Calculated properties

With transition-state theory on r2SCAN+rVV10, we obtain for the reaction O-Si(NCO)3* + H2O → O-Si(NCO)2(OH)* + HNCO (co-reactant's ligand exchange; following O-H* + Si(NCO)4 → O-Si(NCO)3* + HNCO; the grafted Si is bonded to one O of the surface) on α-cristobalite SiO2(101) with 4.9 single silanols per nm² (1.63 nm² cell) (remark: this method missed its lab check on barriers) a log10 of the number of barrier crossings per second per free site from the gas at 1 Torr and 100 °C of -1.6, a log10 of the number of barrier crossings per second per free site from the gas at 1 Torr and 200 °C of -1.2, a log10 of the number of barrier crossings per second per free site from the gas at 1 Torr and 300 °C of -0.9, a log10 of the number of barrier crossings per second per free site from the gas at 1 Torr and 400 °C of -0.8, a common logarithm of the rate coefficient in s⁻¹ for reaction from the adsorbed state at T = 100 °C of -0.1 and a common logarithm of the rate coefficient in s⁻¹ for reaction from the adsorbed state at T = 200 °C of 2.3.
Calculations on the reaction Si-H* + GeBr4 → Si-GeBr3* + HBr (ligand exchange on a hydrogen-ended surface) on Si(100)-(2×1), with one H on each dimer atom (1.18 nm² cell) with transition-state theory on HSE06-D3(BJ)//r2SCAN+rVV10 (remark: not checked against measurements) yield a log10 of the number of barrier crossings per second per free site from the gas at 1 Torr and 100 °C of -10.8, a log10 of the number of barrier crossings per second per free site from the gas at 1 Torr and 200 °C of -8.2, a log10 of the number of barrier crossings per second per free site from the gas at 1 Torr and 300 °C of -6.4, a log10 of the number of barrier crossings per second per free site from the gas at 1 Torr and 400 °C of -5.2, a common logarithm of the rate coefficient in s⁻¹ for reaction from the adsorbed state at T = 100 °C of -6.3 and a common logarithm of the rate coefficient in s⁻¹ for reaction from the adsorbed state at T = 200 °C of -2.1.